First-principles data

Within r2SCAN+rVV10, an F atom (bonded to 2 Ga of the surface) of reacted MoF6 (split into F4Mo (on Ga and O) and 2 × F (on Ga)) on pristine β-Ga$_{2}$O$_{3}$(010) (at a coverage of 0.73/nm²) (remark: the surface is metastable, as it has a lower form; other products may be lower) is found to have a shortest bond length F-Ga (to the surface) of 1.88 Å, a longest bond length F-Ga (to the surface) of 1.91 Å and a height above the adsorbate-free surface's top heavy atom of 1.0 Å.